Zr(CH3NCH2)(N(CH3)2)2Cp adsorbed on Si-terminated ZrSi2(021) (axes c < a < b) | rev-vdW-DF2 | nearest-neighbour Zr_ads–Si_surf distance 2.96 angstrom | shortest bond from adsorbate Zr to surface Zr 3.34 angstrom | nearest-neighbour C_ads–Si_surf distance 1.95 angstrom | nearest-neighbour N_ads–Zr_surf distance 2.47 angstrom | nearest-neighbour N_ads–Si_surf distance 1.95 angstrom | length of the longest Zr-N bond within the adsorbed species 2.32 angstrom